Computed values

We ran GGA-PBEsol on Co substituting for Ni at the Σ7 (321)[-111] symmetric tilt grain boundary in CsCl-type NiAl (1.09 solute atoms per nm²) (remark: not checked against measurements) and found that its lowest segregation energy relative to the same kind of site in bulk NiAl (negative if bound) is -0.08 eV.